Compound & Symmetry & System & Theory & Remark & Result \\
\hline
monoclinic hafnium(IV) oxide & - & S–Ca complex (SO–CaHf), -1 charge state, spin-1/2, at the O site with 3 Hf neighbors at an average distance of 2.08 Å, near-C1 symmetry & r²SCAN on HSE06 geometries & this charge is never the stable one & total spin-up minus spin-down population of the Ca atoms 0.02 electrons; total spin-up minus spin-down population of the Hf atoms 0.00 electrons; total spin-up minus spin-down population of the O atoms 0.42 electrons; total spin-up minus spin-down population of the S atoms 0.56 electrons \\
cubic Y2O3 & Ia-3 & Ca on Y's site next to Hf on Y's site, charge +1, spin 1/2, on the Y site with 6 O at a mean 2.28 Å and the Y site with 6 O at a mean 2.28 Å, about C1 symmetry & DD-PBE0 on HSE06 geometries & - & total spin-up minus spin-down population of the Ca atoms 0.00 electrons; total spin-up minus spin-down population of the Hf atoms 0.00 electrons; total spin-up minus spin-down population of the O atoms 1.02 electrons; total spin-up minus spin-down population of the Y atoms -0.02 electrons \\
beta-gallium sesquioxide & C2/m & Cl–Ca complex (ClO–CaGa), charge: +1 e, spin: 1/2, sites: O (CN = 3, mean d(O–Ga) = 1.91 Å) and Ga (CN = 6, mean d(Ga–O) = 2.00 Å), approx. symmetry: C1 & hybrid DFT (HSE06) & - & total spin-up minus spin-down population of the Ca atoms 0.00 electrons; total spin-up minus spin-down population of the Cl atoms 0.00 electrons; total spin-up minus spin-down population of the Ga atoms -0.01 electrons; total spin-up minus spin-down population of the O atoms 1.02 electrons \\